Calculated properties

Calculations on GaN, layered hexagonal, buckling suppressed by constraint, Sc dopant on 41.7% of cation sites (epitaxially strained to the (0001) plane of the wurtzite phase at +3% biaxial strain, single Ga28Sc20N48 SQS) with r²SCAN (remark: not checked against measurements) yield a ΔE vs. wurtzite film of 127.9 meV per formula unit.

With RPBE, we obtain for Sb substituting for Si at the Σ5 (210)[001] symmetric tilt grain boundary in fluorite NiSi2 (one solute atom per 1.30 nm²) (remark: not checked against measurements) a segregation energy at the most stable site, relative to a substitutional site in bulk NiSi2 (negative = favorable segregation) of -1.29 eV.

Calculations on the dissociation of adsorbed HF into adsorbed F and H on Si-terminated NbSi2(10-12) with harmonic transition-state theory on optB88-vdW//rev-vdW-DF2 (remark: the same calculation in rev-vdW-DF2 missed its lab check on barriers) yield a log₁₀ of the forward rate constant kf (s⁻¹) at 200 °C of 11.2, a log₁₀ of the forward rate constant kf (s⁻¹) at 300 °C of 11.2, a log₁₀ of the forward rate constant kf (s⁻¹) at 400 °C of 11.2, a base-10 logarithm of the per-site reverse rate constant in s⁻¹ at 300 °C and unit coverages of -0.8 and a log10 of the reactive sticking probability at 300 °C of -0.9.

Calculations on random substitution of molybdenum by silicon in Mo3 Si1 in Pm-3n (8% of Mo sites, equivalent to 6.2 per 100 total lattice sites) with GGA-PBEsol yield a shortest Si–Si distance of 2.34 Å, a minimum Si–Mo nearest-neighbor distance of 2.35 Å and a shortest Mo–Mo distance of 2.39 Å.

With r2SCAN on r2SCAN+rVV10 geometries, we obtain for a surface Ir atom (bonded to 9 Ir, and to C of the adsorbate; 1.1 Å below the adsorbate-free surface's top heavy atom; one of 2 alike) beside reacted W(CO)6 (split into C4O4W (on Ir and O) and 2 × CO (on Ir)) on O-covered Ir(111) (0.25 ML, fcc sites, 2×2) (surface concentration Γ = 0.98 nm⁻²) (remark: other products may be lower) a net Bader charge of the iridium atom in the ground state of 0.11 e and a net Bader charge of the core-ionized iridium atom, core-hole charge included of -0.06 e.

With PBE0-D3(BJ), we obtain for gaseous Ti(NMe2)3(iPr-amd) (iPr-amd: N,N'-diisopropylacetamidinato) a dipole moment μ of 2.28 D, a HOMO eigenvalue of -5.43 eV, a computed HOMO-LUMO separation of 4.92 eV, a zero-point vibrational energy of 1286.2 kJ mol⁻¹, a molar entropy under standard conditions of pressure, 298 K of 752 J/(mol K) and a wavenumber of the strongest IR-active mode in the harmonic approximation of 2954 cm-1.

With LAK on r2SCAN geometries, we obtain for a Ga atom (bonded to 4 O; 3.01 Å from the defect) at interstitial H (charge +1; as a hydroxyl; nearest metals Ga at 2.4 Å, Zn at 2.5 Å, Ga at 2.7 Å, Ga at 2.8 Å and Zn at 2.8 Å) in amorphous oxide of Ga and Zn in the atomic ratio 2:1 (remark: such values missed their lab check; a learned potential made the glass) a ⁷¹Ga quadrupolar coupling constant C_Q of 16.5 MHz.

Calculations on the dissociation of adsorbed Ti(NH3)Cl3 into adsorbed Ti(NH3)Cl2 and Cl on the N/Ti-terminated TiN(100) surface with r2SCAN+rVV10//rev-vdW-DF2 (remark: this method puts whole depositions too far uphill) yield a ΔE_rxn (species adsorbed separately) of 0.72 eV.

With r2SCAN+rVV10, we obtain for Gd-substituted wurtzite GaN (33.3% cation-site substitution) (unstressed, disorder represented by a single Ga32Gd16N48 quasirandom cell) (remark: this method missed its lab check) an in-plane optical dielectric constant (perpendicular to c) of 6.27 and an out-of-plane optical dielectric constant (parallel to c) of 6.29.

With HSE, we obtain for Ag on Ge's site in alpha-GeTe in R3m (remark: this method missed its lab check) a highest stable defect charge state of 0.00 e and a lowest stable net charge of -1 e.

Calculations on the reaction MoH2(cyclo[CCHCHCHCH])(Cp)* → MoH2(Cp)* + cyclo[CCHCHCHCH]* on Mo(111) with r2SCAN+rVV10//rev-vdW-DF2 (remark: the same calculation in rev-vdW-DF2 missed its lab check) yield an activation energy from the adsorbed reactant of 0.58 eV.

With DD-RSH-CAM, we obtain for the Cl_O defect in B-Nb2O5 in C2/c (8f Wyckoff site, 2 Nb neighbours, mean distance 1.94 Å) (remark: a lower state may be missing; this method missed its lab check on levels) an emission linewidth at 300 K for hole capture by the 0 charge state of 0.67 eV.